First-principles data

| Compound | Symmetry | System | Theory | Remark | Result |
|---|---|---|---|---|---|
| Cu2SiS3 (110) | Cmc21 | film thickness 10.9 Å | r2SCAN+D4 | - | γ_surf 0.60 J m⁻² |
| Ca2Zn2SiGe | P-6m2 | - | HSEsol | - | DOS within ~0.2 eV of EF 0.137 states/eV per atom |
| Ta8CoNi3Al12 | R-3m | - | PBEsol | - | formation energy from the elements -0.44 eV/atom |
| Nb9Ni2Pt16 | C2/m | far pair | PBEsol | - | DOS within ~0.4 eV of EF 0.581 states/eV per atom; defect pairing energy (negative when pairing is favourable) -0.004 eV |
| Ca5MgS6 | C2/m | (010) surface, 17.7 Å film | LDA | - | EA 2.47 eV |
| Fe3IrSi4 | R3 | - | PBEsol | - | DOS within ~0.4 eV of EF 0.727 states/eV per atom; spin polarization ratio near the Fermi energy 5.35 %; maximum local spin moment 0.408 μ_B |
| GeSi2 | P63/mmc | neutral Ge self-interstitial (Ge_i), periodic cell with 36 atoms | r²SCAN | - | maximum host-atom displacement 1.377 angstrom |
| SrCuSeF | P4/nmm | Na-for-Sr substitution (NaSr), doped with 25% sodium | HSE06 | doubtful | cell spin magnetic moment 0.000 μ_B; maximum local spin moment 0.000 μ_B |
| LaYPdCu | F-43m | Ni-for-Cu substitution (NiCu), 1 out of 8 | MACE-MPA-0 (machine-learned potential) | - | substitution energy -0.19 eV |
| CdHg3ZnTe5 | Cm | neutral vacancy on the Te sublattice (VTe) (site 2 of 5), periodic cell with 30 atoms | LDA | - | calculated HOMO-LUMO gap 0.035 eV |
| InGa3Al2As6 | P1 | neutral vacancy on the As sublattice (VAs) (site 3 of 6), periodic cell with 24 atoms | HSE06 | - | calculated largest gap near EF 0.210 eV; calculated HOMO-LUMO gap 0.000 eV |
| GeSSe | P21/c | - | PET-MAD-S 1.6+D3(BJ) (machine-learned potential) | - | compression modulus 16 GPa |
| VNb2TaC4 | R-3m | - | r2SCAN+SOC | - | DOS within ~0.4 eV of EF 0.404 states/eV per atom |
| MgPbSSe (11-20) | P-6m2 | film thickness 10.0 Å | SCAN | - | EA 4.03 eV |
| Zr3IrCoNiAl3 | P3 | neutral Ir-on-Zr antisite defect (IrZr), 27-atom supercell, elemental reference states | LDA | doubtful: it includes the strain energy of another functional's geometry | defect formation enthalpy ΔHf 1.73 eV |
| Cs2VF4 (001) | I4/mmm | film thickness 21.9 Å | r²SCAN | not the ground state | net spin moment 0.43 μB per atom |
| Hf4CN3 (110) | P4/mmm | film thickness 6.8 Å | PBEsol | doubtful | vacuum work function 2.55 eV |
| NiAlGe | F-43m | (110) surface, 5.9 Å film | HSEsol | - | vacuum work function 4.69 eV |
| Fe2Pd3Ni (100) | C2/m | film thickness 3.9 Å | PBEsol | - | γ_surf 2.11 J m⁻² |
| W2SeTe3 | Cm | - | rVV10 | doubtful | orientationally averaged effective hole mass (harmonic average) 1.238 m_e |
| WGe2 | P6222 | - | MS0 | - | formation energy from the elements 0.09 eV/atom |
| Y3CBi | P63/mmc | - | HSE06 | - | DOS within ~0.2 eV of EF 0.845 states/eV per atom |
| Ti2Sn | Cmcm | - | HSE06 | - | DOS within ~0.2 eV of EF 0.804 states/eV per atom |
| Ru2CoNi | R-3m | - | HSE06 | doubtful: it includes the strain energy of another functional's geometry | formation energy from the elements 0.19 eV/atom |
| MoCo2Ni | I-4m2 | (100) surface, 3.5 Å film | PBEsol | - | net spin moment 0.47 μB per atom |
| AgCu6 | Immm | (100) surface, 6.6 Å film | LDA (VWN) | doubtful: it includes the strain energy of another functional's geometry | γ_surf 1.89 J m⁻² |
| Mo3Co | Pm-3n | Ru-for-Co substitution (RuCo), 1 out of 8 | PBEsol+DMFT | - | largest paramagnetic-state d-shell local moment at long times 0.519 μ_B; largest instantaneous d-electron local moment 1.762 μ_B |
| Ti12NiAl3 | P4/mmm | Ge-for-Al substitution (GeAl) (site 2 of 2), 1 out of 6 | optB88-vdW | - | DOS within ~0.4 eV of EF 1.261 states/eV per atom |
| Mg3Y3AuCu2 (10-10) | P-62m | film thickness 19.2 Å | r²SCAN | - | mean NN distance 2.821 angstrom; film thickness measured between the outermost atomic centers 17.89 angstrom; min. internuclear distance 2.678 angstrom |
| Ta2Al | I41/amd | Ti-for-Ta substitution (TiTa) (next to 6 Al and 6 Ta), 1 out of 16 | r²SCAN | - | DOS within ~0.4 eV of EF 0.493 states/eV per atom |
| La2AuZn4Al3 | P-4m2 | - | r²SCAN | - | DOS within ~0.4 eV of EF 0.457 states/eV per atom |
| Cd8O2SeS5 | Pm | - | BEEF-vdW | - | mean atomic volume 24.4 Å³/atom |